Si(100)-2×1 fully covered by H–Si–Si–OH dimers with the same orientation along the row, reaction Si-H* + Ru(EtCp)2 → Si-Ru(EtCp)* + EtCpH (Ru(EtCp)2 = bis(ethylcyclopentadienyl)ruthenium) at a full inhibitor layer of (dimethylamino)trimethylsilane (bound by SiMe3(NMe2) + H* → SiC3H9* + C2H7N; 3.4 per nm²), less one molecule per cell,, 1.18 nm² cell by optB88-vdW//r2SCAN+rVV10 (remark: not checked against measurements) -> ΔE‡ relative to the separated reactants 2.25 eV, barrier height measured from the adsorbed state 3.51 eV, reaction energy with the products still adsorbed, referenced to the separated reactants 1.20 eV, reaction energy including product desorption, relative to the separated reactants 1.10 eV
Si vacancy with added 2 H near the interface of Si3N4 on Si(001), 3.8 Å into the Si from interface 1 by hybrid DFT (HSE06) (remark: one site in one model; one charge is only metastable; this method missed its lab check) -> (-1/-2) charge transition level above the Si VBM 1.29 eV
reaction Ru(MeCp)2(g) + 17/2 CH3OH(g) → Ru(s) + 17/2 CO(g) + 12 CH4(g) by ωB97M(2) with measured sublimation enthalpies (remark: the same calculation in ωB97M-V missed its lab check) -> ΔH(298 K) of reaction -2.63 eV
(11-25)[1-100] STGB in hcp Os by DFT (PBEsol) (remark: not checked against measurements) -> work of separation, W_sep 5.88 J/m^2
non-crystalline Ga-Zn oxide of metal composition Ga:Zn = 2:1, Ga atom (bonded to 4 O; 3.38 Å from the defect) at an O vacancy holding two H (charge 0; as two H on metals; the missing O was bonded to 3 Ga; nearest metals Ga at 1.6 Å, Ga at 2.2 Å, Ga at 3.1 Å, Zn at 3.2 Å and Ga at 3.3 Å) by LAK on r2SCAN geometries (remark: such values missed their lab check; a learned potential made the glass) -> quadrupole interaction constant C_Q of the ⁷¹Ga nucleus -13.4 MHz
beta-Si3N4 in P6_3/m, #176, H–Al complex (H_{i}–Al_{Si}), in its lowest form at each charge by hybrid DFT (HSE06) (remark: the pair may not be bound; not checked against measurements) -> formation energy relative to the unstrained crystal at -1.5% hydrostatic volume strain, charge -2, Fermi energy at the valence band edge 217 meV, formation energy relative to the unstrained crystal at +1.5% hydrostatic volume strain, charge -2, Fermi energy at the valence band edge -218 meV, change in defect formation energy at -2% biaxial strain in the (001) plane for charge state -2, with the Fermi level at the VBM 465 meV, change in defect formation energy at +2% biaxial strain in the (001) plane for charge state -2, with the Fermi level at the VBM -536 meV, formation enthalpy change of the defect in charge state -2 with uniaxial loading along [100] to -1% strain, preferred orientation, Fermi energy at the valence-band edge 24 meV, formation enthalpy change of the defect in charge state -2 with uniaxial loading along [100] to +1% strain, preferred orientation, Fermi energy at the valence-band edge -134 meV
a-InGaZnO4 (low density, 5.24 g/cc), O atom (neighbours Ga at 1.86 Å (which has 3 O), Zn at 1.87 Å (4 O), In at 2.06 Å (6 O); 2.84 Å from the defect) at an O vacancy (charge 0; the missing O was bonded to 1 In, 1 Ga and 1 Zn; nearest metals Ga at 1.4 Å, Zn at 1.8 Å, In at 2.2 Å, Zn at 3.0 Å and In at 3.5 Å) by HSE06 ΔSCF on r2SCAN geometries (remark: not checked against measurements; a learned potential made the glass) -> O 1s core-level binding energy shift relative to the O average in the defect-free film -0.46 eV
HF on the α-cristobalite SiO2(101) facet with 4.9 Cl atoms per nm², coverage 0.61 per nm², intact by r2SCAN+rVV10 -> deformation energy of the substrate 0.04 eV, molecular deformation energy on adsorption 0.00 eV, interaction energy (E_int) of the distorted fragments, adsorbate and surface -0.32 eV, nonlocal dispersion contribution to the adsorption energy -0.10 eV, ZPE change on adsorption 0.06 eV, ω_max of the adsorbate (harmonic) 3854 cm⁻¹
hydroxylated monoclinic ZrO2 (-111) surface with a bridging OH density of 4.5 nm⁻², reaction MoCl5 → MoCl4* + Cl* at a full inhibitor layer of acetylacetone (enol) (bound by Hacac + OH* → C5H7O2* + H2O; 3.0 per nm²), less one molecule per cell,, 1.33 nm² cell, gas at 10 Pa by transition-state theory on rev-vdW-DF2//r2SCAN+rVV10 (remark: not checked against measurements; an unconfirmed saddle; the reference layer relaxed to a lower form; with estimated vibrations) -> log10 of the backward rate constant (s⁻¹) at 400 °C 10.2, log₁₀ of the forward reaction rate per surface site (s⁻¹) at 400 °C, back reaction ignored 4.1
bilayer-stepped 4H-SiC(0001), otherwise H-saturated, reaction C2H2(g) → C2H2* (addition to dangling bonds; one C atom bonds to each site) at an atom of a step's edge and the lower terrace's nearest (bare C and bare Si), 2.62 nm² cell by RPBE//r2SCAN+rVV10 (remark: not checked against measurements) -> product energy referenced to the separated reactants -4.04 eV
gas-phase reaction GeH3(NHMe) → GeH2 + MeNH2 by r2SCAN-D4//PBE0-D3(BJ) (remark: not checked against measurements) -> enthalpy change of the reaction at 298 K 162.1 kJ/mol
WO3 in P2_1/c, #14, P interstitial, with the pure elements as reservoirs by rev-vdW-DF2 with HSE06 band edges (remark: a lower state may be missing; an unsure finite-size correction; not checked against measurements) -> defect formation energy at mid-gap -5.43 eV, thermodynamically stable charge state at E_F = E_VBM + E_g/2 5 e